Computed values

Compound	Space group	System	Functional	Remark	Result
CH2CNH adsorbed on Si-terminated NiSi2(111)	-	-	rev-vdW-DF2	-	smallest bond length between C of the adsorbate and Si of the surface 1.96 angstrom; smallest bond length between C of the adsorbate and Ni of the surface 2.04 angstrom; smallest bond length between N of the adsorbate and Si of the surface 1.78 angstrom; C–H bond length in the adsorbate 1.10 angstrom; adsorbate C–C bond length 1.51 angstrom; C–N bond length in the adsorbate 1.42 angstrom
the reaction CH3N* → CH3* + N* on Si-terminated hexagonal MoSi2(10-11)	-	-	harmonic transition-state theory on rev-vdW-DF2	this method missed its lab check on barriers	log10 of the forward rate constant in s⁻¹ at 200 °C -8.5; log10 of the forward rate constant in s⁻¹ at 300 °C -4.6; log10 of the forward rate constant in s⁻¹ at 400 °C -1.8; log10(k_rev/s⁻¹) at 300 °C, per site at unit coverages -4.4
cubic Al₂Y	Fd3̄m	(001) single crystal, in-plane transport perpendicular to [110], fully diffuse surface scattering (p = 0)	r2SCAN + a Boltzmann size-effect model	not checked against measurements; its bulk resistivity comes from a calculation that missed its lab check	resistivity at 295 K for a film thickness of 5 nm 45.3 μΩ cm; resistivity at 295 K for a film thickness of 10 nm 37.2 μΩ cm; resistivity at 295 K for a film thickness of 20 nm 32.6 μΩ cm
perovskite CaTiO3 with 2 Hf for Ti in 8 formula units	-	one quasi-random cell, stress-free, space group P21	DFT-PBEsol	not checked against measurements	lowest non-acoustic phonon frequency at the gamma point (40-atom cell, LO-TO splitting omitted) 41 cm^-1; highest optical phonon frequency at q = 0 (40-atom cell, no non-analytical correction) 820 cm^-1
VAl3	I4/mmm	(101) surface, outer planes as cut: Al/Al/Al/V at depths of 0.0/0.9/1.7/2.6 Å, axes: 3.8 × 3.8 × 8.3 Å	rev-vdW-DF2	not checked against measurements	work function Φ 4.7 eV
AlN(0001) slab in which three of every four top aluminum atoms carry NH₂ and the fourth carries NH₃	-	reaction N-H* + Hf(MeCp)2Me(OMe) → N-Hf(MeCp)2(OMe)* + CH4 (Hf(MeCp)2Me(OMe) = methoxo(methyl)bis(methylcyclopentadienyl)hafnium), 1.00 nm² surface unit cell, gas-phase pressure of 10 Pa	transition-state theory on rev-vdW-DF2//r2SCAN+rVV10	this method missed its lab check on sticking probabilities; an approximate top, which may be no true saddle; the polar slab has an unscreened field; the saddle may be that of another motion	activation energy of the reaction from the adsorbed state, from the local Arrhenius slope at 250 °C 2.02 eV; log10 k_fwd (k_fwd in s⁻¹, adsorbed reactant) at 250 °C -8.1; common logarithm of the rate coefficient for the reverse process (per second) at 250 °C -1.7; log10 of the reaction probability at 250 °C -20.2
C	Fd-3m	Si on C's site next to interstitial H, charge -1	DFT-r2SCAN	such values missed their lab check	C 1s ΔBE (initial state, defective minus perfect crystal, 3-atom average at 1.7 Å from the defect center) -2.64 eV; C 1s ΔBE (initial state, defective minus perfect crystal, 3-atom average at 2.0 Å from the defect center) -0.83 eV; C 1s ΔBE (initial state, defective minus perfect crystal, 3-atom average at 2.3 Å from the defect center) -0.82 eV; C 1s initial-state CLS (binding-energy scale, perfect-crystal reference) of one atom at a distance of 2.5 Å from the defect centre -2.39 eV; C 1s ΔBE (initial state, defective minus perfect crystal, 4-atom average at 2.7 Å from the defect center) -0.77 eV; C 1s ΔBE (initial state, defective minus perfect crystal, 3-atom average at 3.5 Å from the defect center) -1.02 eV
cubic Y2O3	Ia-3	Ge on Y's site, on the 8a site with 6 O neighbours at a mean 2.28 Å, with the pure elements as reservoirs	r2SCAN with HSE06 band edges	not checked against measurements	formation energy (EF = Eg/2) 6.44 eV; equilibrium charge state for a mid-gap Fermi level 1 e